compound & system & theory & shortest carbon-ruthenium distance [Å] & Q$_{Bader}$ of solute C [e] & volume of the Voronoi polyhedron around the C solute [Å3] \\
\hline
interstitial C solute at the asymmetric 53° boundary with planes (12 -10 -2 3) and (-4 -6 10 13) in hcp Ru & stability rank 37 (of 123 sites, from the most stable down) by ML interatomic potential, 0.77 solute atoms per nm² of area & DFT (r2SCAN) & 1.91 & -0.78 & 9.9 \\